Calculated properties

[r2SCAN meta-GGA] Sc3GeS2 in P-3m1: lattice constant a = 3.761 Å, lattice constant c = 9.260 Å, density = 3.975 g/cm³, mean distance to the nearest neighbour = 2.648 Å